At the ωB97M-V//ωB97X-D3(BJ) level, the gas-phase dissociative ionization e⁻ + SiPh(OMe)2 → Si(OMe)2 + Ph⁺ + 2 e⁻ (remark: not checked against measurements) shows a thermochemical threshold energy at 0 K of 10.07 eV.
At the B2GP-PLYP-D3(BJ)//ωB97X-D3(BJ) level, the gas-phase dissociative ionization e⁻ + Ru(EtCp)Me(CO)2 → Ru(EtCp)(CO)2 + CH3⁺ + 2 e⁻ (remark: not checked against measurements) shows a thermochemical threshold energy at 0 K of 12.19 eV.
At the PBE0-D3(BJ)//ωB97X-D3(BJ) level, the gas-phase dissociative electron attachment e⁻ + BOCl2 → BOCl + Cl⁻ (remark: not checked against measurements) shows a thermochemical threshold energy at 0 K of -2.22 eV.
According to ωB97M-V//ωB97X-D3(BJ), the gas-phase dissociative ionization e⁻ + HfI(NMe2)2 → HfI(NMe2)⁺ + NMe2 + 2 e⁻ (remark: not checked against measurements) has a thermochemical threshold energy at 0 K of 10.47 eV.
According to r²SCAN-D4//ωB97X-D3(BJ), the dissociative attachment process e + WOF2 → O⁻ + WF2 in the gas phase (remark: not checked against measurements; a ground state's spin is unsure) has a thermochemical threshold energy at 0 K of 6.43 eV.
At the r²SCAN-D4//ωB97X-D3(BJ) level, the dissociative attachment process e + SnBrI2 → Br⁻ + SnI2 in the gas phase (remark: not checked against measurements) shows a thermochemical threshold energy at 0 K of -1.54 eV.
At the CCSD(T)//ωB97X-D3(BJ) level, the gas-phase ion-pair formation e⁻ + SeCl(NEtMe) → Se(NEtMe)⁺ + Cl⁻ + e⁻ (remark: not checked against measurements) shows a thermochemical threshold energy at 0 K of 6.50 eV.
According to ωB97M-V//ωB97X-D3(BJ), the gas-phase dissociative electron attachment e⁻ + YH2 → YH⁻ + H (remark: not checked against measurements) has a thermochemical threshold energy at 0 K of 2.38 eV.
According to PBE0-D3(BJ)//ωB97X-D3(BJ), the gas-phase dissociative electron attachment e⁻ + thiophene → C4H3S (SMILES [c]1ccsc1) + H⁻ (remark: not checked against measurements) has a thermochemical threshold energy at 0 K of 4.21 eV.
According to PBE0-D3(BJ)//ωB97X-D3(BJ), ion-pair production in the gas phase (e + Co(SiCl3)(CO)4 → CO⁺ + Co(SiCl3)(CO)3⁻ + e) (remark: not checked against measurements; the double hybrid and the other functionals disagree) has a thermochemical threshold energy at 0 K of 12.61 eV.
At the B2GP-PLYP-D3(BJ)//ωB97X-D3(BJ) level, the gas-phase ion-pair formation e⁻ + Ta(NtBu)(OH)3 → Ta(OH)3⁺ + NtBu⁻ + e⁻ (remark: not checked against measurements) shows a thermochemical threshold energy at 0 K of 12.14 eV.
At the B2GP-PLYP-D3(BJ)//ωB97X-D3(BJ) level, the gas-phase ion-pair formation e⁻ + NbOF3 → NbOF2⁺ + F⁻ + e⁻ (remark: not checked against measurements) shows a thermochemical threshold energy at 0 K of 11.61 eV.
According to PBE0-D3(BJ)//ωB97X-D3(BJ), the gas-phase dissociative ionization e⁻ + Mo(C2H4)(CO)5 → Mo(C2H4)(CO)4 + CO⁺ + 2 e⁻ (remark: not checked against measurements) has a thermochemical threshold energy at 0 K of 15.49 eV.
At the B2GP-PLYP-D3(BJ)//ωB97X-D3(BJ) level, the gas-phase ion-pair formation e⁻ + MoCl2(CO)3 → MoCl(CO)3⁺ + Cl⁻ + e⁻ (remark: not checked against measurements; a ground state's spin is unsure) shows a thermochemical threshold energy at 0 K of 8.05 eV.
At the B2GP-PLYP-D3(BJ)//ωB97X-D3(BJ) level, the gas-phase ion-pair formation e⁻ + Si(OMe)3(O2CH) → Si(OMe)2(O2CH)⁺ + OCH3⁻ + e⁻ (remark: not checked against measurements) shows a thermochemical threshold energy at 0 K of 9.50 eV.
According to r²SCAN-D4//ωB97X-D3(BJ), the gas-phase dissociative ionization e⁻ + Ti(MeCp)Cl3 → TiCl3⁺ + MeCp + 2 e⁻ (remark: not checked against measurements) has a thermochemical threshold energy at 0 K of 11.87 eV.
According to PBE0-D3(BJ)//ωB97X-D3(BJ), the gas-phase ion-pair formation e⁻ + HiPr-amd → iPr-amd⁺ (rearranged) + H⁻ + e⁻ (parent molecule: N,N'-diisopropylacetamidine) (remark: not checked against measurements) has a thermochemical threshold energy at 0 K of 8.94 eV.
At the r²SCAN-D4//ωB97X-D3(BJ) level, the gas-phase ion-pair formation e⁻ + SiH3(OPh) → SiH2(OPh)⁺ + H⁻ + e⁻ (remark: not checked against measurements) shows a thermochemical threshold energy at 0 K of 10.20 eV.
According to B2GP-PLYP-D3(BJ)//ωB97X-D3(BJ), e + ZrCl4(NH3) → NH3 + ZrCl4+ + 2e (dissociative ionization, gas phase) (remark: not checked against measurements) has a thermochemical threshold energy at 0 K of 12.26 eV.
At the r²SCAN-D4//ωB97X-D3(BJ) level, the gas-phase dissociative ionization e⁻ + InMe(AsH3) → In(AsH3)⁺ + CH3 + 2 e⁻ (remark: not checked against measurements) shows a thermochemical threshold energy at 0 K of 7.42 eV.
According to ωB97M-V//ωB97X-D3(BJ), the gas-phase ion-pair formation e⁻ + GeCl2(OMe) → GeCl2⁻ + OCH3⁺ (rearranged) + e⁻ (remark: not checked against measurements) has a thermochemical threshold energy at 0 K of 7.34 eV.
According to B2GP-PLYP-D3(BJ)//ωB97X-D3(BJ), the gas-phase ion-pair dissociation e⁻ + OsOF2 → OsOF⁺ + F⁻ + e⁻ (remark: not checked against measurements; a ground state's spin is unsure) has a thermochemical threshold energy at 0 K of 10.92 eV.
According to CCSD(T)//ωB97X-D3(BJ), the dissociative attachment process e + GeBr3I → Br⁻ + GeBr2I in the gas phase (remark: not checked against measurements) has a thermochemical threshold energy at 0 K of -0.24 eV.
At the B2GP-PLYP-D3(BJ)//ωB97X-D3(BJ) level, the gas-phase ion-pair formation e⁻ + GaH2I → GaHI⁺ + H⁻ + e⁻ (remark: not checked against measurements) shows a thermochemical threshold energy at 0 K of 9.78 eV.